I4/mmm Sr3Ti2O7(001)/Fd-3m germanium(100) heterointerface; r2SCAN+rVV10 with HSE06 band edges; valence offset (film less substrate) -3.55 eV; conduction offset (film less substrate) -0.773 eV
I4/mmm K2MgH4(001) on Fm-3m RbF(100); r2SCAN+rVV10 with HSE06 band edges; valence offset (film less substrate) 3.65 eV; conduction offset (film less substrate) 0.513 eV
P-3m1 Ho2O2Se(0001)/P-3m1 tin diselenide (0001) heterointerface; r2SCAN+rVV10 with HSE06 band edges (remark: 4f levels left out); valence offset (film less substrate) 1.10 eV; conduction offset (film less substrate) 2.79 eV
Fm-3m nickel oxide (100)/P2_13 zirconium oxysulfide (100) heterointerface; r2SCAN+rVV10 with HSE06 band edges; valence offset (film less substrate) -0.472 eV; conduction offset (film less substrate) 0.674 eV
Pnma antimony trisulfide (100)/F-43m gallium nitride (110) heterointerface; r2SCAN+rVV10 with HSE06 band edges; valence offset (film less substrate) 0.592 eV; conduction offset (film less substrate) -0.627 eV
I-42d silver aluminum telluride (110)/Imma zinc orthostannate (010) [spinel (110)] heterointerface; r2SCAN+rVV10 with HSE06 band edges; valence offset (film less substrate) 2.02 eV; conduction offset (film less substrate) 1.17 eV
Pmn2_1 Cu2CdSiSe4(010)/Fd-3m silicon(111) heterointerface; r2SCAN+rVV10 with HSE06 band edges; valence offset (film less substrate) -0.888 eV; conduction offset (film less substrate) -0.430 eV
P3_221 CaIr2P2(0001)/F-43m boron phosphide (111)B heterointerface; r2SCAN+rVV10 with HSE06 band edges; valence offset (film less substrate) 0.676 eV; conduction offset (film less substrate) -0.603 eV
C2/m zinc pyrovanadate (110)/P2_1/c zirconia(110) heterointerface; r2SCAN+rVV10 with HSE06 band edges; valence offset (film less substrate) -0.278 eV; conduction offset (film less substrate) -2.03 eV
R-3c gallium oxide (0001)/P6_3/mmc tungsten diselenide (0001) heterointerface; r2SCAN+rVV10 with HSE06 band edges; valence offset (film less substrate) -2.19 eV; conduction offset (film less substrate) 1.03 eV
P-3m1 Cs2PtC2(11-20)/Fm-3m sodium fluoride (100) heterointerface; r2SCAN+rVV10 with HSE06 band edges; valence offset (film less substrate) 5.48 eV; conduction offset (film less substrate) -1.84 eV
I4_1/amd lutetium phosphate (110)/R-3m barium orthovanadate (0001) heterointerface; r2SCAN+rVV10 with HSE06 band edges; valence offset (film less substrate) -0.368 eV; conduction offset (film less substrate) 2.58 eV
R-3m barium hexafluoronickelate(IV) (11-20)/I4/mcm cesium azide (110) heterointerface; r2SCAN+rVV10 with HSE06 band edges; valence offset (film less substrate) -3.08 eV; conduction offset (film less substrate) -4.50 eV
P-3m1 GST(0001)/Fm-3m magnesium oxide (100) heterointerface; r2SCAN+rVV10 with HSE06 band edges; valence offset (film less substrate) 1.71 eV; conduction offset (film less substrate) -4.65 eV
I-42d magnesium silicon arsenide (001)/Pm-3m barium stannate (110) heterointerface, fit 4; r2SCAN+rVV10 with HSE06 band edges; valence offset (film less substrate) 2.59 eV; conduction offset (film less substrate) 1.76 eV
Cm AlGa3N4(010) [wurtzite (11-20)]/I-42d magnesium germanium phosphide (100) heterointerface; r2SCAN+rVV10 with HSE06 band edges; valence offset (film less substrate) -1.39 eV; conduction offset (film less substrate) 0.257 eV
Pm-3m Mg3NF3(100) on Fm-3m GeTe(100), fit 2; r2SCAN+rVV10 with HSE06 band edges; valence offset (film less substrate) -3.30 eV; conduction offset (film less substrate) 1.90 eV
P-4m2 AlGaAs2(100) [zincblende (110)]/Fm-3m zirconia(110) heterointerface; r2SCAN+rVV10 with HSE06 band edges; valence offset (film less substrate) 3.47 eV; conduction offset (film less substrate) 0.221 eV
Fd-3m gadolinium titanate (110)/Cc Cu2SiS3(010) heterointerface; r2SCAN+rVV10 with HSE06 band edges (remark: 4f levels left out); valence offset (film less substrate) -2.65 eV; conduction offset (film less substrate) -0.669 eV
Fm-3m barium fluoride (111)/P2_1/c tantalum oxynitride (100) heterointerface; r2SCAN+rVV10 with HSE06 band edges; valence offset (film less substrate) -3.17 eV; conduction offset (film less substrate) 2.58 eV
P2_13 ruthenium monosilicide (100)/Fm-3m lead telluride (100) heterointerface; r2SCAN+rVV10 with HSE06 band edges; valence offset (film less substrate) -0.0621 eV; conduction offset (film less substrate) 0.249 eV
I4/mmm Ca4Sb2O(001)/P6_3mc zinc oxide (10-10) heterointerface; r2SCAN+rVV10 with HSE06 band edges; valence offset (film less substrate) 2.54 eV; conduction offset (film less substrate) 1.38 eV
F-43m ErAuSn(110)/I-42d copper gallium diselenide (110) heterointerface; r2SCAN+rVV10 with HSE06 band edges (remark: 4f levels left out); valence offset (film less substrate) 0.993 eV; conduction offset (film less substrate) -0.344 eV
Fd-3m Ca2Ta2O7(100) on P41212 SiO2(001); r2SCAN+rVV10 with HSE06 band edges; valence offset (film less substrate) 3.13 eV; conduction offset (film less substrate) -0.710 eV
P-31m CdAs2O6(10-11) on Fm-3m K2Se(110); r2SCAN+rVV10 with HSE06 band edges; valence offset (film less substrate) -2.32 eV; conduction offset (film less substrate) -1.06 eV
R-3m Ca2Pt3O8(0001)/F-43m silicon carbide (111)B heterointerface; r2SCAN+rVV10 with HSE06 band edges; valence offset (film less substrate) -2.07 eV; conduction offset (film less substrate) -1.34 eV
Pbca HfO2(011) on P21/c Mg3P2O8(011); r2SCAN+rVV10 with HSE06 band edges; valence offset (film less substrate) 0.542 eV; conduction offset (film less substrate) -0.693 eV
Pnma lead chloride (001)/Fd-3m silicon(100) heterointerface, fit 2; r2SCAN+rVV10 with HSE06 band edges; valence offset (film less substrate) -2.82 eV; conduction offset (film less substrate) 0.325 eV
P-3m1 CaCd2As2(0001)/Fm-3m magnesium selenide (100) heterointerface; r2SCAN+rVV10 with HSE06 band edges; valence offset (film less substrate) 1.42 eV; conduction offset (film less substrate) -0.210 eV
F-43m cadmium telluride (110)/P4mm barium titanate (110) heterointerface; r2SCAN+rVV10 with HSE06 band edges; valence offset (film less substrate) 1.89 eV; conduction offset (film less substrate) -0.101 eV
R-3m NaTmS2(0001)/Fm-3m calcium fluoride (111) heterointerface; r2SCAN+rVV10 with HSE06 band edges (remark: 4f levels left out); valence offset (film less substrate) 5.29 eV; conduction offset (film less substrate) -1.03 eV
Pnma molybdenum trioxide (100)/P4/nmm bismuth oxyfluoride (001) heterointerface; r2SCAN+rVV10 with HSE06 band edges; valence offset (film less substrate) -1.80 eV; conduction offset (film less substrate) -2.80 eV